Calculated properties

Task: estimate the PBEsol on r²SCAN geometries result for Au substituting for Ta in amorphous Ir45Ta55 (mean over sites) (remark: not checked against measurements; a learned potential made the glass; only 2 sites gave a value).
Answer: ΔE_sub, reference: bulk Au, bulk Ta 0.76 eV

Task: estimate the RPBE on r²SCAN+rVV10 geometries result for a ferroelectric o-phase (Pca21) Hf0.5Zr0.5O2 (001) layer between two grounded Mo (110) contacts (8 cation planes thick, ordered alloy, bcc Mo strained to fit the film, abrupt single-domain model, polarization counted from cubic fluorite, with Sr in place of all the outermost cations and 1 O removed for each outermost cation at its top interface, polarized away from the top interface) (remark: not checked against measurements).
Answer: shift in the top-electrode electron injection barrier, referenced to the stoichiometric interface 0.66 eV

Task: estimate the rev-vdW-DF2 result for the band of the O-H stretch of OH bonded to Hf and Si (one mode per cell) at the reacting site after the step Hf-O-H* + SiMe3(NMe2) → Hf-O-SiMe3* + HNMe2 (earlier: HfCl4 binds at O-H and loses Cl as HCl, then H2O replaces the grafted group's Cl with OH, releasing HCl (three times)) on low-cristobalite SiO2(101) (single-silanol coverage: 4.9 nm⁻²) (1.6 nm² cell) (remark: not checked against measurements; another conformer than in r2SCAN+rVV10; the product may have lower forms).
Answer: integrated IR absorption intensity per cell, polarised along the surface normal 13 km/mol

Q: What does r²SCAN+rVV10 on rev-vdW-DF2 geometries give for an ordered monolayer of the phosphonic acid C6H7O3P (R-PO(OH)2 → RPO3H* + H*, R = phenyl, H* on a surface anion) on bare tetragonal SrTiO3(001), SrO-ended (2.2 molecules per nm², 2 per cell) (remark: this kind of calculation missed its lab check; such changes were mostly too negative; protons moved, so the layer isn't quite the equation's product; includes a rearrangement of the surface)?
A: The Φ_coated − Φ_uncoated (step in E_vac at zero band bending) is 2.14 eV.

Task: estimate the r²SCAN+rVV10 result for the etch step COF2(g) → COF (on 1 O and 1 Zr) + F (on 2 Zr), with the surface's Zr-O and Zr-O formed, and Zr-O parted (COF2 breaking its C-F bond) on pristine monoclinic ZrO2(001) (1.07 nm² cell) (remark: not checked against measurements; the surface is metastable, as it has a lower form).
Answer: binding energy of the reactant on the surface before reaction (negative if bound) -0.71 eV and product energy with respect to the separated reactants -3.76 eV

Q: What does r²SCAN on HSE06 geometries give for substitutional S on the O site (S_O) in hafnium zirconate (HfZrO4) in Pc (polar orthorhombic phase, Hf and Zr in alternate (001) planes, charge -1, spin 1/2, on the O site with 1 Hf and 2 Zr at a mean 2.11 Å, about C1 symmetry, nucleus: Hf with 7 O at 2.06 to 2.24 Å, 3.29 Å from the atom with the most spin) (remark: hardly checked against measurements for such a metal; the isotropic part lacks core polarization)?
A: The isotropic component of the ¹⁷⁷Hf hyperfine tensor is 11.6 MHz and the axial part (A∥ − A_iso)/2 of the ¹⁷⁷Hf hyperfine tensor is -0.80 MHz.

Task: estimate the G0W0@ωB97X-D3(BJ)//ωB97X-D3(BJ) result for gaseous SnH2 (name: tin dihydride) (remark: not checked against measurements).
Answer: ionization energy of occupied level 2, counted from the highest, degenerate levels grouped 11.0 eV and ionization energy of occupied level 3, counted from the highest, degenerate levels grouped 15.9 eV

Task: estimate the RPBE ΔSCF on r²SCAN+rVV10 geometries result for a surface W atom (bonded to 10 W, and to Cl of the adsorbate; 0.1 Å above the adsorbate-free surface's top heavy atom; one of 4 alike) beside intact adsorbed TaCl5 on adsorbate-free W(110) (coverage 0.88 per nm²) (remark: its lab check passed, but had no case like this; partly dissociated, with a bond stretched by over 18%; at best metastable, as a reacted form is lower).
Answer: W 4f7/2 binding energy (referenced to the Fermi level, calibrated to one measured line) 31.29 eV and ΔBE(W 4f7/2) vs. the substrate peak -0.11 eV

Q: What does transition-state theory on PBEsol with r²SCAN+rVV10's prefactor give for isolated Ru_ad on Au(111) (biaxial tension, ε = 1.5%) (remark: not checked against measurements; the prefactor is assumed, and may be tenfold off)?
A: The Γex per path for adatom exchange with a surface atom at 25 °C is 17 s⁻¹, the Γex per path for adatom exchange with a surface atom at 100 °C is 3000 s⁻¹, the Γex per path for adatom exchange with a surface atom at 250 °C is 1.1e+06 s⁻¹ and the Γex per path for adatom exchange with a surface atom at 400 °C is 2.9e+07 s⁻¹.

Task: estimate the r²SCAN+rVV10 result for t-ZrO2:Al (P42/nmc) with 12.5% Al on the cation sublattice and 3.12% charge-compensating V_O on the O sublattice (clamped to the polar phase's (001) plane at 0% biaxial strain, in its own lowest orientation, one quasi-random Zr28Al4O62 cell) (remark: the tetragonal cell is distorted, and is tetragonal only on average).
Answer: mean Born charge of aluminum 3.18 e, mean Born charge of zirconium 5.27 e and mean Born charge of oxygen -2.58 e

Task: estimate the DFT-r2SCAN result for P at an interstitial site (P_i) in nickel monosilicide (NiSi) in Pnma (another low site, P takes a site of Si and pushes that atom out, P next to 5 Ni and 2 Si, one Si atom moved from its own site to a site of Ni, host Ni displaced off the lattice sites, 0.29 Å from the nearest ideal Si site) (remark: rough, from a coarse k-mesh).
Answer: V_rel 18.2 Å3

Task: estimate the HSE06 on r²SCAN+rVV10 geometries result for planar-constrained hexagonal h-GaN with 12.5% of the cations replaced by Li and 25% by Zr (stress-free, one quasi-random Ga30Zr12Li6N48 cell) (remark: this method missed its lab check).
Answer: computed E_gap (counting any defect levels) 2.5 eV